Simulation summary

We ran rev-vdW-DF2 on InGa3SeS3 in P3m1 and found that its heat of formation is -0.60 eV per atom.
When TlPSe2S in P42/mnm is calculated with r²SCAN+rVV10, the heat of formation is -0.23 eV per atom.
When monoclinic gallium antimonate in P21/c is calculated with r²SCAN+rVV10, the heat of formation is -1.87 eV per atom.
We ran r²SCAN+rVV10 on Na2VO2N in Pna21 and found that its heat of formation is -1.88 eV per atom.